{"compound": "CoNi", "space_group": "R-3m, no. 166", "method": "DFT (r2SCAN)", "density [g/cm³]": 9.208, "mean distance to the nearest neighbour [Å]": 2.454, "lattice constant a [Å]": 2.454, "lattice constant c [Å]": 12.21, "shortest distance from Ni to another atom [Å]": 2.454}
{"compound": "O", "space_group": "R-3m, no. 166", "system": "external pressure of 1.5 GPa", "method": "optB88-vdW", "volume [Å³ per atom]": 13}
{"compound": "Ge7S6Se", "space_group": "R-3, no. 148", "method": "PET-MAD-S 1.6 (machine-learned potential)", "shear modulus (Hill average) [GPa]": 29.26, "Young's modulus (Hill average) [GPa]": 63.27, "elastic constant C11 [GPa]": 58.45, "elastic constant C12 [GPa]": 2.31, "elastic constant C13 [GPa]": 10.82, "elastic constant C33 [GPa]": 62.89}
{"compound": "C8H8BrNO2", "space_group": "P2_1, no. 4", "system": "external pressure of 1 GPa", "method": "r2SCAN+D3(BJ)", "lowest optical phonon at the zone centre (negative if imaginary) [cm⁻¹]": 31.21}
{"compound": "VCu3", "space_group": "P6_3/mmc, no. 194", "method": "PBEsol+SOC", "density of states within about 0.2 eV of the Fermi level [states/eV per atom]": 0.933, "largest spin moment on one atom [μB]": 1.746, "largest orbital moment on one atom, in size [μB]": 0.006}
{"compound": "LaCrSe3", "space_group": "R-3, no. 148", "method": "DFT (r2SCAN)", "volume [Å³ per atom]": 23}
{"compound": "C10H7Sb3", "space_group": "P-1, no. 2", "method": "DFT-LDA", "remark": "doubtful: it includes the strain energy of another functional's geometry", "formation energy [eV per atom]": 0.4}
{"compound": "Y3CoZn2Al3", "space_group": "P-62m, no. 189", "method": "DFT (PBEsol)", "formation energy [eV per atom]": -0.5}